Simulation summary

DFT-r2SCAN gives the neutral Ge vacancy in Ti4Si3Ge [No. 10] (periodic cell with 32 atoms) a mean density of states in a window of roughly ±0.4 eV centred on EF of 0.615 states/eV per atom.
DFT-r2SCAN gives the (110) facet of Sc5Pt4Ga [No. 123] (9.3 Å thick) a mean density of states in a window of roughly ±0.2 eV centred on EF of 0.436 states/eV per atom.
SOGGA predicts that the (11-20) surface of La3GeS2 [P-3m1] (4.2 Å film) (remark: doubtful: it includes the strain energy of another functional's geometry) has a surface energy σ of 1.04 J m-2.
DFT-r2SCAN gives the (110) surface of Ti5Pd3 [P4/mmm] (10.2 Å film) a mean density of states in a window of roughly ±0.2 eV centred on EF of 0.923 states/eV per atom.
PET-OMat-S (machine-learned potential) gives V2NiRu7Si6 [No. 42] a cell volume per atom of 12.7 Å3/atom.
DFT (LDA) gives VWAs8 [C2] (remark: doubtful: it includes the strain energy of another functional's geometry) a ΔH_mix relative to WAs4 (C2/c) and VAs4 (C2/c) of -5.515 meV atom⁻¹.
DFT-r2SCAN gives Na3Cu3P2Se8 [No. 1] a cell volume per atom of 23.8 Å3/atom.
DFT-r2SCAN gives a P-for-Si substitution (site 1 of 2) in CsSiTe3 [No. 9] (on 1 of 8 sublattice sites) a substitutional energy of 1.39 eV.
MACE-MPA-0 (machine-learned potential) gives a neutral Nb antisite on the Al site in Nb2V3Al [No. 166] (24-atom host supercell, chemical potentials taken from the elemental phases) a defect formation energy of 1.16 eV.
DFT (LDA) predicts that a neutral B antisite on the C site in NpB2C [No. 166] (periodic cell with 24 atoms) has a mean density of states in a window of roughly ±0.4 eV centred on EF of 1.294 states/eV per atom, a spin polarization near EF of 66.23 %, a total magnetic moment per cell of 17.75 μ_B and a highest spin moment of any atom of 2.703 μ_B.
DFT-PBEsol gives a neutral Zn-on-Si antisite in CaZn2AlSi [I-4m2] (25-atom cell, from the pure elements) a defect formation energy of 0.00 eV.
r2SCAN+rVV10 predicts that the (001) facet of oP10-chromium tetraboride (8.5 Å thick) has a total magnetic moment per atom of 0.11 μB per atom.